{"formula": "a-Si:H (10% H, H12Si108 cell)", "case": "one Kr atom, guest in the most stable position of one cell, its centre 2.57 Å from the nearest atom of the empty glass, nearest guest–host pair Kr–H at 2.68 Å", "xc": "r2SCAN+rVV10", "remark": "not checked against measurements; a learned potential made the glass", "insertion energy (from the gas phase, negative when bound) [eV]": -0.24, "ΔZPE of dissolution [eV]": 0.01}
{"formula": "zinc-blende AlP", "sg": "F-43m", "case": "interstitial magnesium, q = +2, defect density 1×10²⁰ cm⁻³, without phonon-carrier scattering", "xc": "r2SCAN + T-matrix and Boltzmann transport", "remark": "this method missed its lab check on dopants that give free carriers; the defect's scattering is probably a little low", "lattice thermal conductivity at room temperature with defect scattering from force-constant changes only (defect mass neglected) [W/(m K)]": 67.0}
{"formula": "Ti2CN", "sg": "I41/amd", "case": "Na on Ti's site, an ordered alloy", "xc": "DFT-r2SCAN", "remark": "not checked against measurements", "solution energy of Na relative to bulk Na and bulk Ti [eV]": 4.79}
{"formula": "(10-13)[1-210] symmetric tilt boundary in hexagonal close-packed Ru", "case": "tensile test perpendicular to the GB plane at 0 K with fixed in-plane lattice parameters, 44-site bicrystal 2.7 Å wide at its narrowest, GBs 13 Å apart, E_cut = 450 eV", "xc": "RPBE", "remark": "not checked against measurements; usually a few % past an instability", "σ_ideal (peak normal tensile stress) [GPa]": 33.6}
{"formula": "tetragonal Si2W", "sg": "I4/mmm", "case": "freestanding (110) thin film (t = 1.14 nm), 5 atomic planes, ordered array of 5.6 O adatoms per nm² on the upper surface", "xc": "RPBE on rescaled r2SCAN geometries", "remark": "not checked against measurements", "surface binding energy per adsorbed O atom with respect to ½ O2 (negative if favourable, not ZPE-corrected) [eV]": -2.82}
{"formula": "amorphous InZnO_x (In/Zn = 2/1)", "case": "O atom (bonded to 3 In and 1 Zn; 3.83 Å from the defect) at interstitial H (charge -1; as a hydroxyl; nearest metals In at 2.4 Å, In at 2.6 Å, Zn at 2.7 Å, Zn at 2.7 Å and In at 2.8 Å)", "xc": "LAK on r2SCAN geometries", "remark": "such values missed their lab check; a learned potential made the glass; it may ionize in a larger cell; metals trap two of the electrons, and in HSE06 such forms are almost never as stable as charge +1", "electric quadrupole coupling constant C_Q of the O-17 nucleus [MHz]": 2.03}
{"formula": "monoclinic HfO2", "sg": "P21/c", "case": "substitutional sulfur on the oxygen site paired with substitutional titanium on the hafnium site, charge +2, on the O site with 3 Hf at 2.04 to 2.14 Å, atom: S with 1 O at 1.68 Å, 1 Ti at 2.33 Å and 5 Hf at 2.71 to 3.33 Å, part of the defect", "xc": "r2SCAN ΔSCF", "remark": "such values missed their lab check, which had only other elements", "S 2p XPS chemical shift vs. S on the O site (q = 0) [eV]": 3.07, "initial-state component of the S 2p XPS chemical shift, referenced to sulfur substituting for oxygen in the 0 charge state [eV]": 3.18, "final-state contribution to the S 2p core-level shift relative to S on the O site in charge state 0 [eV]": -0.11}
{"formula": "cyclo-CCCH2CH2CCHCH2CH adsorbed on Ir(100)", "xc": "rev-vdW-DF2", "remark": "this method missed its lab check", "formation energy ΔE_f with respect to gaseous CH4 and H2 [eV]": 6.25}